First-principles data

## NaBiSiS4 (P21/c)
r2SCAN results
mean Bader charge (Na): 0.89 e
mean Bader charge (Bi): 1.42 e
mean Bader charge (Si): 2.70 e
mean Bader charge (S): -1.25 e

## Np2YLi3Se6 (No. 12)
r2SCAN results
mean Bader charge (Li): 0.91 e
mean Bader charge (Y): 1.95 e
mean Bader charge (Np): 1.78 e
mean Bader charge (Se): -1.37 e